r2SCAN+rVV10 predicts that the reaction Al* + 3 F* + 2 HCOOH(g) → AlF(HCOO)2(g) + 2 HF(g) at the added Al atom (originally bonded to 5 F) on α-AlF3(01-12) + 1 AlF3 (1.92 nm² supercell) (remark: this method missed its lab check on which materials etch) has an overall reaction energy per atom removed of 3.28 eV.
ωB97M-V//r2SCAN+rVV10 gives the reaction O-[C4H12NSi]* + Ta(NMe2)5 → O-Ta(NMe2)4* + [C4H12NSi]NMe2 (Ta(NMe2)5 = pentakis(dimethylamido)tantalum) at a full inhibitor layer of bis(dimethylamino)dimethylsilane (bound by SiMe2(NMe2)2 + H* → SiC4H12N* + C2H7N; 2.1 per nm²), less one molecule per cell, on amorphous SiO2 with 4.1 OH per nm² (1.45 nm² cell) (remark: not checked against measurements; one patch of a glass that a learned potential made; the reference layer relaxed to a lower form; the slab has a lower form) a reaction energy (from the separated reactants to the adsorbed products) of -0.23 eV and a reaction energy (from the separated reactants to the separated products) of -0.18 eV.
GGA-PBEsol predicts that W (space group Im-3m) (sheared along [-1-11] on (123), cell otherwise free to relax) (remark: the same calculation in r2SCAN missed its lab check) has an ideal shear strength (first peak of the true stress) of 18.3 GPa.
r2SCAN+rVV10 gives the reaction SiCl3* + H* → SiCl2* + HCl(g) (elimination from an adsorbed fragment; the group's Cl leaves with the other site's H) at neighbouring atoms of two dimers in one row (Si-SiCl3 and Si-H) on H/Si(001)-(2×1), H-covered everywhere but the reaction site (2.36 nm² supercell) (remark: not checked against measurements; the path's product lies well above the lowest) a reaction energy (to the separated products) of 3.47 eV, a reaction energy (to the adsorbed products, before desorption) of 3.23 eV and a desorption energy of the gaseous product of 0.25 eV.
r²SCAN predicts that an O vacancy near the interface of amorphous ZrO2 on amorphous SiO2 (1.2 Å into the amorphous ZrO2 from interface 1, total charge +1, reaction: H in the O vacancy → the vacancy + H on a nearby anion) (remark: one path at one site in one model; an end point may not be fully relaxed; may include a change elsewhere in the stack; more than one step, with one saddle converged; the products have a lower arrangement; not checked against measurements) has a reverse barrier of 0.12 eV.
rev-vdW-DF2 predicts that the reaction cyclo[C(CH2CH3)CH(O)CHCHCHCH]* → cyclo[C(CH2CH2)CH(O)CHCHCHCH]* + H* on Ru(10-15) has a C-H distance in the transition state (breaking bond) of 1.51 Å, a magnitude of the transition state's imaginary frequency (rigid slab) of 953 cm-1, a net Bader charge on the adsorbate in the transition state of -0.96 e and a zero-point correction to the forward barrier of -0.16 eV.
transition-state theory with Eckart tunneling on ωB97M-V//ωB97X-D3(BJ) predicts that the gas-phase reaction HfCp2Cl2 + C6H5OH → Hf(OC6H5)CpCl2 + CpH (second reactant: a molecular model of a phenolic hydroxyl; surface modeled: an oxidised carbon mask, or a resist) (remark: not checked against measurements; part of the path wasn't followed, so the barrier may be higher) has a log10 of the reaction probability per collision (100 °C, high-pressure limit) of -15.5, a log10 of the reaction probability per collision (200 °C, high-pressure limit) of -13.8, a log10 of the reaction probability per collision (300 °C, high-pressure limit) of -12.6 and a log10 of the reaction probability per collision (400 °C, high-pressure limit) of -11.7.
r²SCAN gives oxygen vacancy near the a-Al2O3/a-SiO2 interface (within a-Al2O3, 3.7 Å beyond interface 1, first shell of 3 Al) (remark: one site in one model; a metastable level in HSE06; the same calculation in HSE06 missed its lab check) a transition level above valence band of amorphous Al2O3 (+1/0) of 1.77 eV.
RPBE//r2SCAN+rVV10 gives the reaction ScI2* + F* + SiI4(g) → ScI3* + SiFI3(g) at a top Sc atom (originally bonded to 5 F) on ScF3(100) slab at its fivefold-coordinated site (1.62 nm² supercell) (remark: not checked against measurements; a state may be metastable) a reaction energy of the ligand's uptake of 0.97 eV.
r²SCAN gives P solute at the Σ13 (510)/[001] symmetrical tilt grain boundary of bcc Mo (most stable interstitial segregation site, A = 0.76 nm² per solute atom) (remark: this method missed its lab check) a segregation energy from a substitutional site in bulk Mo (negative if bound) of -2.47 eV.
r²SCAN gives Ge substituting for Ni at the (112) antiphase boundary in NiAl (space group Pm-3m) (displacement vector 1/2[11-1]) (remark: not checked against measurements; may be too low, as whole planes slid) a segregation energy (on the site nearest the fault plane, negative if bound) of -1.080 eV.
B2GP-PLYP-D3(BJ)//ωB97X-D3(BJ) predicts that the dipolar dissociation (DD) channel e⁻ + WHCl4 → H⁻ + [WCl4]⁺ + e⁻ (gas phase) (remark: not checked against measurements) has a thermochemical threshold energy at 0 K of 9.35 eV.